- Ba₃Hf₂O₇ (I4/mmm): r2SCANh net spin moment 0.00 μB per atom